| Crystal | Space group | Case | Functional | Remark | Result |
|---|---|---|---|---|---|
| Sr2W3O8 | C2/m | -2.4% biaxial strain in the (010) plane | HSE06 | doubtful | theoretical minimum direct energy gap 0.221 eV |
| TaNbPdTe6 | Cm | - | r2SCAN+rVV10 | - | ⟨d_NN⟩ (Te site, 3-fold coordination) 2.794 Å |
| Pd4Mg3Al | Im-3m | - | SevenNet-0 (machine-learned potential) | - | volume per atom 15.6 Å^3/atom |
| ordered Cu2Al0.5Ga0.5 | Pmmm | - | r²SCAN | - | density 7.831 g cm⁻³; average distance from each atom to its closest neighbor 2.534 Å; lattice constant a 2.899 Å; unit-cell edge length b 3.183 Å; length of lattice vector c 8.063 Å; average distance from the Cu site to its first coordination shell 2.623 Å |
| Sc2S2Se | Immm | - | PBEsol | - | formation enthalpy -1.87 eV per atom |
| MnFePtPd | Imm2 | - | MS-PBEl | doubtful: it includes the strain energy of another functional's geometry | formation enthalpy -0.29 eV per atom |
| Ag3NbSe3Te | R3m | - | PBEsol | - | isotropic aggregate V_S 1.487 km/s; Debye characteristic temperature from elastic data 161.2 K |
| AlPb2TaO6 | I4/m | same cell size and shape as ScPb2TaO6 | PBEsol | - | average distance from each atom to its closest neighbor 2.173 Å; ⟨d_NN⟩ (Al site, 6-fold coordination) 2.009 Å |
| V7Pd9 | I4/mmm | - | PBEsol | - | volume per atom 13.7 Å^3/atom |
| CrGa3 | I4/mmm | same cell size and shape as CrAl3 | r2SCAN+rVV10 | - | magnetic moment 0.66 Bohr magnetons per atom |
| La2Pt5Si2 | P4/mmm | - | SevenNet-0 (machine-learned potential) | - | volume per atom 18.7 Å^3/atom |
| Ba3Ag2Bi4 | C2/m | - | HISS | - | theoretical bandgap 0.00 eV |